At the PET-OMat-S (machine-learned potential) level, YRu2GeSi in I4mm (+3% biaxial strain in the (001) plane) shows a total energy per atom referenced to zero strain of 23.03 meV per atom and a half-trace of the in-plane stress tensor (compression negative) of 7.091 GPa.

According to DFT-r2SCAN, monoclinic NbTaMg4N6 in Cm has a hole effective mass (harmonic mean over directions) of 1.916 m_0 and a highest Gamma-point phonon wavenumber of the calculated cell of 851.7 cm^-1.